Simulation summary

At the r2SCAN level, KGaW6Te6 (space group P-6) shows a magnetic moment per atom of 0.00 Bohr magnetons per atom.